Compound & System & Theory & Remark & min. d(Cl–Mo), adsorbate Cl to surface Mo [Å] & Largest change in Si-Cl bond length on adsorption [Å] \\
\hline
SiMe3Cl adsorbed on bare Mo(110) & coverage 0.89 per nm², intact & r2SCAN+rVV10 & at best metastable, as a reacted form is lower in r2SCAN+rVV10 & 2.65 & 0.063 \\